Computed values

HfZr₅N₅ (C2/m) by PET-OMat-S (machine-learned potential) -> lowest ω_opt(Γ) (< 0 if imaginary) 134.1 1/cm
Al₂Si₂S₅O (Cm) by PBEsol -> VRH shear modulus G 47.90 GPa, Young's modulus E in the Hill approximation 119.7 GPa, maximum phonon frequency at Γ (simulation cell) 730.5 1/cm, mixing energy relative to AlSiO₃ and AlSiS₃ in the P-31m structure 61.98 meV/atom, VRH Poisson's ratio 0.250, isotropic aggregate V_P 7.239 km s⁻¹
CaPtZn2 (R3m), (11-20) surface, 6.5 Å film by PBEsol -> vacuum work function 3.50 eV
Cu (Fm-3m), Mn on a lattice site (Mn_Cu), 12.5% Mn substitution by PBEsol+SOC -> density of states N(E) averaged over approximately E_F ± 0.4 eV 0.477 states/eV per atom, total spin moment m_s of the cell 3.961 μ_B, highest spin moment of any atom 3.622 μ_B, maximum absolute local orbital moment 0.008 μ_B
hexagonal InGaO₃, Lu at the In position (Lu_In), 1 in every 6 substituted by rev-vdW-DF2 (remark: doubtful: it includes the strain energy of another functional's geometry) -> energy of substitution -5.03 eV
β-Ga₂Se₃, Ca at the Ga position (Ca_Ga) (site 2 of 2), 1 in every 20 substituted by HSE06 -> cell parameter a 6.814 Å, b lattice parameter 11.95 Å, lattice parameter c 6.698 Å, average bond length at the dopant site (4 nearest neighbors) 2.815 Å, volumetric strain based on volume per atom 1.912 %
PdGeSe (Pca2₁) by PET-OMat-S (machine-learned potential) -> Debye characteristic temperature from elastic data 285.4 K
Li₃Ag₂Cu (Amm2) by PBEsol -> density of states N(E) averaged over approximately E_F ± 0.4 eV 0.310 states/eV per atom
La₂IrPt₃Ga₄ (P-4m2), neutral La monovacancy (V_La), 30-atom simulation cell by r²SCAN+rVV10 -> density of states N(E) averaged over approximately E_F ± 0.4 eV 0.512 states/eV per atom
MnRuSe₂ (P-4m2) by PBEsol+DMFT -> maximum dynamically screened moment of a d shell in the paramagnetic state 2.870 μ_B, highest instantaneous on-site magnetic moment of the d electrons 3.263 μ_B
ordered Sn₀.₅Si₃.₅C (Cm), neutral Li interstitial (Liᵢ), 30-atom simulation cell by rev-vdW-DF2 -> density of states N(E) averaged over approximately E_F ± 0.4 eV 0.115 states/eV per atom
La₂ScInO₆ (P2₁/c), Pb at the In position (Pb_In), 1 in every 4 substituted by r2SCAN -> total spin moment m_s of the cell 1 μ_B, highest spin moment of any atom 0.157 μ_B